HISS run on V_O + H near the interface of a-Hf0.5Zr0.5O2 on a-SiO2, 1.2 Å into the a-Hf0.5Zr0.5O2 from interface 1 (remark: one site in one model; shallow levels aren't counted; the passivant doesn't stay bonded at the defect; includes a wider rearrangement of the stack) finished: thermodynamically stable charge state with EF at the valence band maximum of amorphous Hf0.5Zr0.5O2 = 3 e, charge state of lowest formation energy at the conduction band minimum of amorphous Hf0.5Zr0.5O2 = 1 e